Relaxed structures from a DFT study of Cu on Zn's site next to N on O's site in ZnO (P63mc)

They can include metastable forms, forms that only their symmetry keeps from distorting, and reference structures, such as a clean host or a free molecule. Many lattices were held, and may come from another functional. Learned potentials proposed many of the starting structures, and made any amorphous part.

A supercell with the defect (1 Cu, 1 N, 35 O and 35 Zn atoms, net moment 2 μB), relaxed in r2SCAN:
72
Lattice="1.6177 -8.4059 -5.2115 -1.6177 8.4059 -5.2115 9.7063 0 -5.2115" pbc="T T T"
O 8.091 -0.946 -13.64
Zn 9.711 -1.874 -13.046
Zn 8.093 0.919 -13.041
O 6.459 -1.879 -11.053
O 9.718 -1.875 -11.067
O 8.09 0.94 -11.061
O 8.088 -4.686 -11.044
O 4.856 0.935 -11.049
O 6.479 3.738 -11.045
N 8.034 6.574 -11.048
Zn 8.093 -0.94 -10.465
Zn 6.473 -3.742 -10.414
Zn 9.709 -3.735 -10.433
Zn 1.579 -0.937 -10.406
Zn 4.849 -0.935 -10.424
Zn 3.24 1.873 -10.422
Zn 6.477 1.868 -10.423
Zn 4.865 4.679 -10.429
Zn 8.075 4.719 -10.4
O 9.704 -3.723 -8.462
O 8.085 -0.934 -8.498
O -0.004 1.875 -8.451
O 4.852 4.666 -8.452
O 8.093 -6.538 -8.448
O 3.237 -3.739 -8.446
O 6.476 -3.736 -8.433
O 1.633 -0.925 -8.427
O 4.858 -0.936 -8.444
O 3.236 1.873 -8.445
O 6.469 1.862 -8.445
O 8.091 4.648 -8.42
O 1.612 4.67 -8.434
Zn 6.476 -7.472 -7.816
Zn 1.626 -4.681 -7.813
Zn 4.855 -4.671 -7.817
Zn 8.104 -4.668 -7.816
Zn 3.243 -1.873 -7.815
Zn 6.489 -1.859 -7.835
Zn 9.698 -1.851 -7.785
Zn 1.614 0.946 -7.816
Zn 4.849 0.932 -7.818
Zn 8.088 0.914 -7.839
Zn -0.017 3.743 -7.813
Zn 3.234 3.74 -7.814
Zn 6.465 3.728 -7.812
Zn 1.606 6.543 -7.815
Zn 4.858 6.534 -7.822
O 8.084 0.895 -5.853
O 3.243 -7.473 -5.835
O 1.622 -4.687 -5.833
O 4.862 -4.66 -5.835
O 3.253 -1.875 -5.836
O 6.497 -1.842 -5.842
O 1.615 0.944 -5.839
O 4.85 0.933 -5.838
O 3.229 3.741 -5.833
O -0.024 3.75 -5.829
O 1.595 6.553 -5.831
Cu 8.132 -0.973 -5.258
Zn 1.611 -6.556 -5.217
Zn 3.232 -3.741 -5.201
Zn 1.621 -0.933 -5.229
Zn 4.856 -0.929 -5.204
Zn -0.006 1.875 -5.209
Zn 3.233 1.872 -5.207
Zn 6.474 1.853 -5.212
Zn 1.606 4.677 -5.215
O 1.617 -0.936 -3.26
O 4.852 -0.937 -3.23
O 0.003 1.859 -3.23
O 3.237 1.866 -3.228
Zn 1.62 0.919 -2.608

A supercell with the defect (1 Cu, 1 N, 35 O and 35 Zn atoms, net moment 2 μB), relaxed in HSE06:
72
Lattice="1.6177 -8.4059 -5.2115 -1.6177 8.4059 -5.2115 9.7063 0 -5.2115" pbc="T T T"
O 8.091 -0.94 -13.644
Zn 9.699 -1.87 -13.036
Zn 8.089 0.924 -13.045
O 6.461 -1.875 -11.06
O 9.713 -1.871 -11.057
O 8.086 0.946 -11.062
N 7.993 6.583 -11.054
O 8.09 -4.676 -11.042
O 4.853 0.939 -11.049
O 6.497 3.758 -11.042
Zn 8.087 -0.932 -10.461
Zn 6.475 -3.736 -10.419
Zn 9.713 -3.735 -10.431
Zn 1.619 -0.95 -10.392
Zn 4.855 -0.933 -10.43
Zn 3.23 1.86 -10.423
Zn 6.474 1.877 -10.428
Zn 4.862 4.673 -10.428
Zn 8.104 4.693 -10.376
O 9.71 -3.718 -8.454
O 4.85 -0.934 -8.45
O 8.073 -0.923 -8.494
O 8.087 -6.53 -8.442
O 3.241 -3.741 -8.444
O 6.476 -3.737 -8.439
O 1.626 -0.937 -8.427
O -0.002 1.875 -8.446
O 3.229 1.865 -8.446
O 6.462 1.869 -8.45
O 1.619 4.668 -8.435
O 4.853 4.664 -8.449
O 8.097 4.652 -8.409
Zn 6.474 -7.47 -7.818
Zn 1.633 -4.684 -7.805
Zn 4.86 -4.673 -7.816
Zn 8.105 -4.66 -7.817
Zn 3.246 -1.877 -7.81
Zn 6.479 -1.86 -7.835
Zn 9.693 -1.841 -7.814
Zn 1.61 0.939 -7.814
Zn 4.849 0.932 -7.821
Zn 8.081 0.927 -7.832
Zn -0.01 3.744 -7.817
Zn 3.237 3.733 -7.816
Zn 6.465 3.73 -7.809
Zn 1.613 6.54 -7.823
Zn 4.86 6.535 -7.832
O 8.084 0.926 -5.852
O 3.229 -7.502 -5.834
O 1.63 -4.682 -5.827
O 4.86 -4.677 -5.835
O 3.247 -1.874 -5.834
O 6.472 -1.867 -5.85
O 1.615 0.939 -5.838
O 4.85 0.934 -5.839
O -0.009 3.748 -5.831
O 3.237 3.735 -5.836
O 1.605 6.541 -5.837
Cu 8.121 -0.968 -5.271
Zn 1.61 -6.554 -5.213
Zn 3.242 -3.74 -5.202
Zn 1.62 -0.936 -5.226
Zn 4.858 -0.93 -5.209
Zn -0.005 1.871 -5.214
Zn 3.234 1.867 -5.207
Zn 6.471 1.861 -5.21
Zn 1.621 4.667 -5.212
O 1.62 -0.936 -3.253
O 4.852 -0.933 -3.231
O 0.001 1.861 -3.234
O 3.232 1.864 -3.227
Zn 1.615 0.921 -2.61

A supercell with the defect (1 Cu, 1 N, 35 O and 35 Zn atoms, net moment 2 μB), relaxed in PBEsol:
72
Lattice="1.6177 -8.4059 -5.2115 -1.6177 8.4059 -5.2115 9.7063 0 -5.2115" pbc="T T T"
O 8.093 -0.945 -13.655
Zn 9.707 -1.874 -13.048
Zn 8.095 0.916 -13.046
O 6.46 -1.877 -11.058
O 9.716 -1.875 -11.067
O 8.091 0.94 -11.065
O 8.088 -4.684 -11.044
O 4.856 0.937 -11.049
O 6.482 3.741 -11.045
N 8.045 6.567 -11.041
Zn 8.093 -0.938 -10.464
Zn 6.473 -3.739 -10.415
Zn 9.709 -3.734 -10.431
Zn 1.577 -0.944 -10.406
Zn 4.851 -0.934 -10.424
Zn 3.239 1.871 -10.42
Zn 6.478 1.869 -10.425
Zn 4.865 4.678 -10.428
Zn 8.081 4.723 -10.4
O 9.704 -3.718 -8.459
O 8.083 -0.932 -8.498
O -0.003 1.876 -8.45
O 4.851 4.665 -8.452
O 8.094 -6.537 -8.447
O 3.237 -3.74 -8.444
O 6.476 -3.737 -8.435
O 1.632 -0.927 -8.427
O 4.855 -0.936 -8.446
O 3.234 1.872 -8.444
O 6.467 1.862 -8.447
O 8.092 4.646 -8.42
O 1.612 4.671 -8.434
Zn 6.478 -7.472 -7.816
Zn 1.625 -4.683 -7.811
Zn 4.856 -4.671 -7.816
Zn 8.105 -4.667 -7.816
Zn 3.242 -1.874 -7.812
Zn 6.486 -1.858 -7.835
Zn 9.692 -1.848 -7.772
Zn 1.613 0.942 -7.814
Zn 4.849 0.932 -7.819
Zn 8.087 0.918 -7.835
Zn -0.017 3.744 -7.812
Zn 3.233 3.74 -7.812
Zn 6.465 3.728 -7.812
Zn 1.606 6.544 -7.815
Zn 4.863 6.535 -7.829
O 8.083 0.905 -5.852
O 3.242 -7.477 -5.833
O 1.623 -4.686 -5.831
O 4.862 -4.663 -5.834
O 3.25 -1.874 -5.834
O 6.488 -1.849 -5.845
O 1.615 0.943 -5.838
O 4.851 0.932 -5.838
O -0.021 3.749 -5.829
O 3.23 3.741 -5.833
O 1.598 6.553 -5.831
Cu 8.135 -0.977 -5.28
Zn 1.611 -6.556 -5.216
Zn 3.233 -3.741 -5.199
Zn 1.617 -0.934 -5.225
Zn 4.856 -0.93 -5.204
Zn -0.006 1.874 -5.21
Zn 3.233 1.871 -5.205
Zn 6.473 1.855 -5.21
Zn 1.607 4.677 -5.213
O 1.613 -0.937 -3.255
O 4.852 -0.937 -3.231
O 0.003 1.858 -3.231
O 3.237 1.866 -3.227
Zn 1.621 0.92 -2.605

A supercell with the defect (1 Cu, 1 N, 35 O and 35 Zn atoms, net moment 2 μB), relaxed in RPBE:
72
Lattice="1.6177 -8.4059 -5.2115 -1.6177 8.4059 -5.2115 9.7063 0 -5.2115" pbc="T T T"
O 8.094 -0.948 -13.657
Zn 9.711 -1.878 -13.054
Zn 8.096 0.915 -13.049
O 6.458 -1.878 -11.06
O 9.717 -1.876 -11.072
O 8.09 0.94 -11.067
O 8.087 -4.683 -11.042
O 4.856 0.938 -11.048
O 6.484 3.741 -11.044
N 8.048 6.566 -11.039
Zn 8.094 -0.941 -10.472
Zn 6.473 -3.738 -10.412
Zn 9.709 -3.734 -10.434
Zn 1.578 -0.943 -10.403
Zn 4.85 -0.933 -10.425
Zn 3.239 1.874 -10.42
Zn 6.479 1.869 -10.425
Zn 4.866 4.681 -10.432
Zn 8.082 4.724 -10.397
O 9.705 -3.713 -8.46
O 8.086 -0.933 -8.504
O -0.004 1.878 -8.451
O 4.851 4.665 -8.454
O 8.095 -6.536 -8.446
O 3.237 -3.741 -8.445
O 6.477 -3.737 -8.431
O 1.636 -0.926 -8.423
O 4.856 -0.937 -8.446
O 3.234 1.874 -8.443
O 6.466 1.862 -8.447
O 8.093 4.641 -8.417
O 1.612 4.671 -8.429
Zn 6.479 -7.471 -7.815
Zn 1.629 -4.685 -7.809
Zn 4.856 -4.671 -7.815
Zn 8.109 -4.666 -7.815
Zn 3.245 -1.876 -7.811
Zn 6.488 -1.857 -7.836
Zn 9.692 -1.845 -7.771
Zn 1.612 0.946 -7.815
Zn 4.847 0.932 -7.819
Zn 8.086 0.916 -7.838
Zn -0.02 3.745 -7.812
Zn 3.234 3.741 -7.811
Zn 6.462 3.727 -7.812
Zn 1.604 6.545 -7.814
Zn 4.862 6.534 -7.831
O 8.078 0.907 -5.855
O 3.244 -7.477 -5.831
O 1.624 -4.688 -5.829
O 4.861 -4.661 -5.833
O 3.25 -1.876 -5.832
O 6.484 -1.845 -5.846
O 1.615 0.944 -5.837
O 4.848 0.934 -5.837
O -0.023 3.747 -5.828
O 3.23 3.742 -5.83
O 1.597 6.555 -5.829
Cu 8.134 -0.977 -5.277
Zn 1.609 -6.56 -5.219
Zn 3.232 -3.742 -5.196
Zn 1.617 -0.934 -5.23
Zn 4.853 -0.928 -5.203
Zn -0.007 1.873 -5.209
Zn 3.231 1.873 -5.204
Zn 6.471 1.855 -5.211
Zn 1.605 4.677 -5.215
O 1.612 -0.938 -3.259
O 4.851 -0.936 -3.228
O 0.004 1.855 -3.229
O 3.237 1.865 -3.225
Zn 1.623 0.916 -2.604
